Calculated properties

Compound	Symmetry	Functional	Mean Bi–neighbor distance (3 nearest neighbors) [Å]	Mean Sb–neighbor distance (3 nearest neighbors) [Å]
BiSbOS2	Cm	r2SCAN meta-GGA	2.450	2.368
Ba3In2Bi2Sb2	Cm	r2SCAN meta-GGA	3.157	3.111
Ge2BiSbS2Te3	Cm	rev-vdW-DF2	2.915	2.832